DFT results

According to rev-vdW-DF2, RhCl3 adsorbed on Si-terminated MnP-type RhSi(011) (axes b < a < c) precovered with 15.2 H per nm² (1.58 nm² cell) (remark: an adsorbed state may be short-lived) has a net Bader charge of the adsorbate of -1.33 e, an adsorption-induced work function shift Δφ of 0.66 eV and an upper end of the adsorbate's harmonic vibrational spectrum of 345 cm^-1.